compound & space group & system & theory & strain perpendicular to the (110) plane [%] \\
\hline
tetragonal Ga2AlNSb2 & I-4m2 & -1% biaxial strain in the (110) plane & DFT-PBE & 1.164 \\